At the DFT-PBEsol level, a neutral missing germanium atom (site 2 of 2) in Ge2SiN4 (Cc) (28-atom cell, from the pure elements) shows a formation energy of 8.35 eV.

According to DFT-PBEsol, a neutral missing nitrogen atom in cubic indium nitride (32-atom cell, N-rich) has a formation energy of 1.41 eV.